Computed values

Crystal  Space group  Method  Result
Tl5IF8  I-4  r²SCAN  nearest neighbours (I–F) 2.04 Å; nearest neighbours (Tl–F) 2.47 Å
InLa  Cmcm  r²SCAN  nearest neighbours (In–In) 3.06 Å; nearest neighbours (La–In) 3.31 Å
ZnRuMnV  F-43m  r²SCAN  nearest neighbours (Mn–Zn) 2.59 Å; nearest neighbours (V–Mn) 2.59 Å; nearest neighbours (V–Ru) 2.59 Å
C22H30CuN4O14S2  P-1  r²SCAN+rVV10  nearest neighbours (H–O) 0.97 Å; nearest neighbours (H–C) 1.08 Å; nearest neighbours (N–C) 1.34 Å; nearest neighbours (C–O) 1.39 Å; nearest neighbours (O–S) 1.46 Å; nearest neighbours (N–Cu) 1.99 Å
Ni5SiTe2  I4/mmm  r²SCAN+rVV10  nearest neighbours (Ni–Ni) 2.42 Å; nearest neighbours (Ni–Si) 2.42 Å; nearest neighbours (Ni–Te) 2.49 Å
Zn2Mg2As3  C2/m  r²SCAN  nearest neighbours (Zn–As) 2.48 Å; nearest neighbours (Mg–As) 2.67 Å
PuNd2Ca3N6  C2/m  r²SCAN  nearest neighbours (Pu–N) 2.11 Å; nearest neighbours (Ca–N) 2.49 Å; nearest neighbours (Nd–N) 2.49 Å
HgTlIF2  P21/m  r²SCAN+rVV10  nearest neighbours (Hg–F) 2.21 Å; nearest neighbours (Tl–F) 2.54 Å; nearest neighbours (Hg–I) 2.68 Å